{"formula": "Ni2Al3", "sg": "P-3m1", "case": "D513 structure, in tension along [0001], other stresses relaxed", "xc": "r2SCAN", "deformation energy ΔE at 1% strain in tension [meV per atom]": 1.2, "deformation energy ΔE at 2.5% strain in tension [meV per atom]": 7.2, "deformation energy ΔE at 5% strain in tension [meV per atom]": 26.4, "deformation energy ΔE at 7.5% strain in tension [meV per atom]": 54.8, "deformation energy ΔE at 10% strain in tension [meV per atom]": 90.1, "deformation energy ΔE at 12.5% strain in tension [meV per atom]": 130.4}
{"formula": "Al2 Mg1 O4", "sg": "Fd-3m", "case": "spinel structure, in shear on (111) along [-1-12], other stresses relaxed", "xc": "r2SCAN", "deformation energy (21% strain in shear) [meV per atom]": 113.0}
{"formula": "N1 Nb1", "sg": "Fm-3m", "case": "in biaxial tension in (110), equal strains in the plane, free along its normal", "xc": "r2SCAN", "remark": "in r2SCAN the structure is unstable, or nearly so, even before it's strained", "stored elastic energy when biaxially strained by 8% [meV per atom]": 174.7, "stored elastic energy when biaxially strained by 10% [meV per atom]": 248.3, "stored elastic energy when biaxially strained by 12% [meV per atom]": 334.8, "stored elastic energy when biaxially strained by 14% [meV per atom]": 436.2, "stored elastic energy when biaxially strained by 16% [meV per atom]": 552.9, "stored elastic energy when biaxially strained by 18% [meV per atom]": 683.4}
{"formula": "Co1 Fe1", "sg": "Pm-3m", "case": "in shear on (112) along [-1-11], other stresses relaxed", "xc": "PBEsol", "deformation energy (19.2% strain in shear) [meV per atom]": 60.1, "deformation energy (21% strain in shear) [meV per atom]": 67.4}